Q: What does HSE06 give for an O vacancy in the interfacial region between Al₂O₃ and the In-terminated InP(001) substrate (5.8 Å into the amorphous Al2O3 from interface 1, the upper cation-terminated (001) face of InP against Al2O3, at a site bonded to 3 Al) (remark: one site in one model; one charge is only metastable; this method missed its lab check)?
A: The transition level above valence band of InP (+1/0) is 1.90 eV, the transition level below conduction band of InP (+1/0) is -0.58 eV, the transition level above valence band of amorphous Al2O3 (+1/0) is 3.35 eV and the transition level below conduction band of amorphous Al2O3 (+1/0) is 2.08 eV.